DFT results

When Lu$_3$CuO$_6$ (space group P-1) (uniaxially strained by +3% along [010], zero transverse strain) is calculated with DFT (PBEsol) (remark: doubtful), the hole mass (harmonic mean over directions) is 1.306 m_e.